Computed values

crystal & symmetry & case & theory & remark & result \\
\hline
TiSnO$_{4}$ & Cmmm, no. 65 & - & DD-RSH-CAM & - & theoretical band gap E$_{g}$ 4.6 eV \\
Sc$_{2}$SSe$_{2}$ & Immm, no. 71 & - & LDA & - & lowest zone-center optical phonon frequency (negative if imaginary) 111.2 1/cm \\
ordered Ba$_{0.5}$Sr$_{0.5}$AuP & P$\bar{3}$m1, no. 164 & on the lattice of BaSrAg2P2 & r²SCAN & without LO-TO splitting & highest-frequency Γ mode without LO–TO splitting 176 1/cm \\
CsPbI$_{3}$ & Cmcm, no. 63 & - & RS-DDH & - & theoretical E$_{g}$^dir 3.764 eV \\